Task: estimate the r²SCAN result for the (022̄1) face of EuO₆RhSr₃ (R3̄c, No. 167) (outermost layer O, subsurface SrEuO (out of SrEuO₂) and O, from the bulk band edges).
Answer: electron affinity 2.87 eV

Task: estimate the HSE06 result for the (100) face of C₂H₁₀AlB₅N₂O₁₀ (Pc, No. 7) (outermost layer O, subsurface BO, from the bulk band edges).
Answer: electron affinity 2.36 eV